1. Cl-terminated Ge(001)-(2×1), neutral Se atom on Ge's site, A = 1.28 nm² per surface cell: HSE06-D3(BJ)//r²SCAN+rVV10 (remark: r2SCAN+rVV10 missed its lab check) E_seg, 9th → 2nd layer (negative if favorable) -0.47 eV, third-layer segregation energy between the dimer rows, referenced to the ninth layer, negative if favourable -0.23 eV, E_seg, 9th → 4th layer, between dimer rows (negative if favorable) -0.11 eV, segregation energy from layer 9 to layer 4 (beneath a dimer row), negative if favorable -0.02 eV, layer-9-to-layer-6 segregation energy, negative values favour segregation -0.01 eV, E_seg (layer 9 → layer 1), with that site's Cl released as ½ Cl2(g), negative if favorable 0.11 eV
2. Mg at the Ir(111)/α-quartz SiO2(0001) coincidence interface with O-terminated SiO2, A = 0.83 nm² per solute, coincidence lattice of 13:4 surface meshes, azimuthal rotation 13.9°, SiO2 strained by -0.4% and -0.4%: RPBE (remark: not checked against measurements; an idealized interface, with no sites tried inside the SiO2; the partner has distorted; a lower, rearranged form isn't counted) minimum segregation energy over all sites, relative to a substitutional site in bulk Ir (negative if bound) -2.57 eV
3. amorphous InGaZnO_x (In/Ga/Zn molar ratio 1/4/1), O atom (bonded to 1 In, 1 Ga and 1 Zn at 1.84 to 2.26 Å), pristine structure from quench run 5: HSE06 on r²SCAN geometries (remark: such values missed their lab check; a learned potential made the glass) electric quadrupole coupling constant C_Q of the O-17 nucleus 5.31 MHz
4. amorphous In-Ga-Zn oxide (In:Ga:Zn = 5:1:6), O atom (neighbours Zn at 1.90 Å (which has 4 O), Zn at 2.01 Å (5 O), In at 2.06 Å (5 O); 3.16 Å from the defect) at an O vacancy holding one H (charge -1; as H on metal; the missing O was bonded to 3 In and 1 Zn; nearest metals Zn at 1.7 Å, In at 1.9 Å, In at 2.7 Å, Zn at 3.1 Å and In at 3.2 Å): HSE06 on r²SCAN geometries (remark: such values missed their lab check; a learned potential made the glass; metals trap two of the electrons, and in HSE06 such forms are almost never as stable as charge +1) electric quadrupole coupling constant C_Q of the O-17 nucleus -3.07 MHz, quadrupole asymmetry parameter η 0.72